crystal & symmetry & functional & mean atomic volume [Å3/atom] \\
\hline
CsNaMn$_{4}$P$_{4}$ & #164 & DFT-r2SCAN & 21.6 \\
U$_{2}$RuC$_{2}$ & #139 & DFT-r2SCAN & 14.9 \\